Computed values

1. Al4N2PSb in Pm, no. 6, uniaxial [001] strain of +0.5%: LDA volume 15.8 Å³/atom
2. Sc2STeSe in P2/m, no. 10: rVV10 volume 25.1 Å³/atom
3. Mg4CsPAs2 in P4/mmm, no. 123, at 1.5 gigapascals: LDA volume 23.6 Å³/atom
4. Ir2Ti2Ca in I4/mmm, no. 139, at 2.5 gigapascals: HSE volume 18.9 Å³/atom